DFT results

[r²SCAN+rVV10] CmBr2F in R3m: stiffness matrix element C11 = 104 GPa, stiffness matrix element C12 = 48.3 GPa, stiffness matrix element C13 = 9.2 GPa, stiffness matrix element C33 = 26.3 GPa, stiffness matrix element C44 = 7.0 GPa, stiffness matrix element C14 = 1.6 GPa
[DFT (r2SCAN)] AuScAs2O7 in C2: formation energy per atom = -1.6 eV atom⁻¹
[DFT (r2SCAN)] Hf2Zr6Pd3Ag in P4/mmm: Hf 5d projected DOS at the Fermi level (states/eV per Hf atom) = 0.52, Zr 4d projected DOS at the Fermi level (states/eV per Zr atom) = 0.64, Pd 4d projected DOS at the Fermi level (states/eV per Pd atom) = 0.26, Ag 4d projected DOS at the Fermi level (states/eV per Ag atom) = 0.041
[DFT (r2SCAN)] MnHf4S8 in R-3m: DOS(EF) = 0.28 per eV per atom
[DFT (r2SCAN)] Y2Au3Ga6 in P-62m: DOS(EF) (with SOC) = 0.37 per eV per atom
[hybrid DFT (HSE06)] Cu2HfTe3 in C2/m: calculated band gap = 0.6 eV
[r²SCAN+rVV10] Sr3SiH2 in Cmcm: shortest Sr–H distance = 2.39 Å, shortest Sr–Si distance = 3.37 Å
[DFT (r2SCAN)] MgRhSb in Pnma: 4d orbital population per Rh atom (occupied states) = 8.7, EF-referenced center of mass of the occupied Rh 4d partial DOS = -2.89 eV, 5s orbital population per Sb atom (occupied states) = 1.6, EF-referenced center of mass of the occupied Sb 5s partial DOS = -10.52 eV, 5p orbital population per Sb atom (occupied states) = 3.9, EF-referenced center of mass of the occupied Sb 5p partial DOS = -4.14 eV
[r²SCAN+rVV10] Cs8OI3Br3 in R-3m: hull distance = 72 meV/atom, crystal binding energy relative to isolated atoms = 2.93 eV atom⁻¹, ρ = 3.59 g cm⁻³, energy of formation including the spin-orbit interaction = -1.728 eV atom⁻¹
[DFT (r2SCAN)] GdMnSi in P4/nmm: 5d orbital population per Gd atom (occupied states) = 2.3, EF-referenced center of mass of the occupied Gd 5d partial DOS = -2.25 eV, 4f orbital population per Gd atom (occupied states) = 7.0, EF-referenced center of mass of the occupied Gd 4f partial DOS = -5.35 eV, 3d orbital population per Mn atom (occupied states) = 5.6, EF-referenced center of mass of the occupied Mn 3d partial DOS = -3.28 eV
[DFT (r2SCAN)] TiCrRhZn in F-43m: stiffness matrix element C11 = 238 GPa, stiffness matrix element C12 = 128 GPa, stiffness matrix element C44 = 115 GPa
[DFT (r2SCAN)] LaZn2Al in Amm2: average Bader charge of La = 1.28 e, average Bader charge of Zn = -0.60 e, average Bader charge of Al = -0.07 e